[HSE06 hybrid DFT] Ir7Pt (Fm-3m), neutral V_Ir center (next to 10 Ir and 2 Pt), supercell size: 32 atoms: electronic density of states near the Fermi level (within about 0.4 eV) = 0.787 states/eV per atom
[rVV10] TaMoS4 (R3m), Bi_Ta center, 1-in-4 replacement: electronic density of states near the Fermi level (within about 0.4 eV) = 0.230 states/eV per atom
[HSE12s] Pu2SbP (P4/mmm): electronic density of states near the Fermi level (within about 0.4 eV) = 0.601 states/eV per atom, degree of spin polarisation around EF = 90.13 %, largest local spin magnetic moment μ_spin = 4.777 μ_B
[GGA-PBEsol] Y3Pd4Ga4 (C2/m): electronic density of states near the Fermi level (within about 0.4 eV) = 0.549 states/eV per atom
[r2SCAN meta-GGA] VMnIrNi (Pmmm), Ti substituting for V, 1 in 8 (remark: doubtful): electronic density of states near the Fermi level (within about 0.4 eV) = 0.750 states/eV per atom, degree of spin polarisation around EF = -35.10 %, total magnetic moment per cell = 20.75 μ_B, largest local spin magnetic moment μ_spin = 3.455 μ_B
[HSE06 hybrid DFT] cubic perovskite BaNbO3 (Pm-3m): electronic density of states near the Fermi level (within about 0.4 eV) = 0.213 states/eV per atom
[MS1] Pd2Ag5 (C2/m), neutral Pd_Ag center (site 1 of 3), supercell size: 28 atoms: electronic density of states near the Fermi level (within about 0.4 eV) = 0.299 states/eV per atom
[DFT-LDA] TaCr2 (Fd-3m), Sc substituting for Ta, 1 in 8: electronic density of states near the Fermi level (within about 0.4 eV) = 0.937 states/eV per atom
[GGA-PBEsol] ZrTiPd2Cu2Al2 (P-4m2): electronic density of states near the Fermi level (within about 0.4 eV) = 0.455 states/eV per atom
[HSE06 hybrid DFT] MgYCu2 (Fm-3m), Pd_Cu center, with 6.25% palladium: electronic density of states near the Fermi level (within about 0.4 eV) = 0.580 states/eV per atom
[LDA (VWN)] Ti4N (Cmmm): electronic density of states near the Fermi level (within about 0.4 eV) = 0.956 states/eV per atom
[HISS] NbMo3Se6Te2 (P3m1), neutral Se interstitial, 36-atom cell: electronic density of states near the Fermi level (within about 0.4 eV) = 0.190 states/eV per atom
[GGA-PBEsol] La3RhIn3Sn2 (P31m), neutral He_i center, supercell size: 27 atoms: electronic density of states near the Fermi level (within about 0.4 eV) = 0.466 states/eV per atom
[r2SCAN meta-GGA] Y2Ir3GaSi4 (C222), Al substituting for Si (site 3 of 3), 1 in 12: electronic density of states near the Fermi level (within about 0.4 eV) = 0.437 states/eV per atom
[HSE06 hybrid DFT] Co2ZnSi (Cmmm): electronic density of states near the Fermi level (within about 0.4 eV) = 0.355 states/eV per atom, G_VRH = 103.6 GPa, aggregate Young's modulus Y (VRH) = 266.8 GPa, Poisson's ratio (Voigt–Reuss–Hill average) = 0.288, longitudinal wave velocity of the polycrystalline aggregate = 6.529 km/s, polycrystalline transverse sound velocity = 3.564 km/s
[DFT-LDA] Nb6FeRu (Pm-3): electronic density of states near the Fermi level (within about 0.4 eV) = 0.872 states/eV per atom
[MS-PBEl] Ca3Hf2ZrAs6 (C2/m), neutral V_Ca center (site 1 of 2), supercell size: 36 atoms: electronic density of states near the Fermi level (within about 0.4 eV) = 0.220 states/eV per atom
[GGA-PBEsol] HfFe6Ga6 (Immm), neutral V_Fe center (site 2 of 2), supercell size: 26 atoms: electronic density of states near the Fermi level (within about 0.4 eV) = 0.638 states/eV per atom, degree of spin polarisation around EF = -18.81 %, total magnetic moment per cell = 18.29 μ_B, largest local spin magnetic moment μ_spin = 1.911 μ_B
[HSE06 hybrid DFT] Ti6Ga2N (P4/mmm), neutral Ga-on-Ti antisite (14-fold site), 36-atom cell: electronic density of states near the Fermi level (within about 0.4 eV) = 0.692 states/eV per atom
[rVV10] NbWS4 (R3m), As_S center (site 3 of 8), 1-in-24 replacement (remark: doubtful: it relaxed to a cell whose proportions differ from the given one's by over 8%): electronic density of states near the Fermi level (within about 0.4 eV) = 0.407 states/eV per atom
[r2SCAN meta-GGA] vanadium diselenide (VSe2) (P63/mmc): electronic density of states near the Fermi level (within about 0.4 eV) = 0.473 states/eV per atom, degree of spin polarisation around EF = 46.81 %, largest local spin magnetic moment μ_spin = 1.244 μ_B
[GGA-PBEsol] Y2Pt5Si2 (P4/mmm), Ca_Y center (12-fold site), 1-in-8 replacement: electronic density of states near the Fermi level (within about 0.4 eV) = 0.384 states/eV per atom
[HLE17] Sc3Cu2Ga3 (Cmcm): electronic density of states near the Fermi level (within about 0.4 eV) = 0.796 states/eV per atom
[r2SCAN+rVV10] Ca3CoIn3Sn2 (P-62m): electronic density of states near the Fermi level (within about 0.4 eV) = 0.455 states/eV per atom